Calculated properties

r2SCAN predicts that Al4CoFe in P4/mmm, #123 has a bulk modulus of 147 GPa.
r²SCAN+U gives A-site-ordered perovskite Fe4Cu3SmO12 a bulk modulus of 209 GPa.
r²SCAN+rVV10 gives MgPd2 in Cmcm a bulk modulus of 133 GPa.
r²SCAN+rVV10 gives SnNaS2 in R-3m, #166 a bulk modulus of 49 GPa.
r2SCAN gives ZrHf4N5 in R-3m, #166 a bulk modulus of 277 GPa.
r2SCAN predicts that antiperovskite lithium oxychloride has a bulk modulus of 57 GPa.
r²SCAN+rVV10 gives GaSr4Si3 in Pmm2, #25 a bulk modulus of 45 GPa.
r2SCAN predicts that Li4TiO4 (lithium orthotitanate) in Cmcm, #63 has a bulk modulus of 87 GPa.
r2SCAN predicts that Os2TaMg in Fm-3m, #225 has a bulk modulus of 245 GPa.
r2SCAN predicts that CdNi2Sc6 in Immm, #71 has a bulk modulus of 74 GPa.
r2SCAN gives NbLaSr2O6 in P21/c, #14 a bulk modulus of 132 GPa.
r2SCAN predicts that BeZn3Te4 in I-42m, #121 has a bulk modulus of 52 GPa.
r2SCAN gives ErNi2Si2 in I4/mmm a bulk modulus of 151 GPa.
r²SCAN+rVV10 gives GaCdCuS3 in Cc, #9 a bulk modulus of 78 GPa.
r2SCAN gives HgTeO4 in C2/c, #15 a bulk modulus of 40 GPa.
r2SCAN predicts that AlCaSiH in P3m1, #156 has a bulk modulus of 58 GPa.
r²SCAN+rVV10 gives CaBi4O9 in P2/c a bulk modulus of 84 GPa.
r2SCAN gives cubic elpasolite TmNaCs2Cl6 a bulk modulus of 22 GPa.
r²SCAN+rVV10 predicts that TaSbO5 in Cc, #9 has a bulk modulus of 149 GPa.
r²SCAN+rVV10 gives SnCdAg2Te2Se2 in P1, #1 a bulk modulus of 46 GPa.
r²SCAN+rVV10 gives VHgLiO4 in Cmcm, #63 a bulk modulus of 70 GPa.
r2SCAN gives SnZrTe4 in P2/m, #10 a bulk modulus of 17 GPa.
r2SCAN gives Ti3Nb in Fm-3m a bulk modulus of 118 GPa.
r²SCAN+rVV10 gives CuMg2AlTe4 in I-42m a bulk modulus of 47 GPa.